| compound | case | theory | remark | reaction energy (each species adsorbed separately) [eV] |
|---|---|---|---|---|
| CH3CH2OH* decomposition to CH3CHOH* and H* on the (110) face of molybdenum carrying 2.3 acetylacetonate groups per square nanometer | 1.75 nm² cell, acac: acetylacetonate | r2SCAN+rVV10//rev-vdW-DF2 | not checked against measurements; the layer has a lower arrangement that the search missed | -0.29 |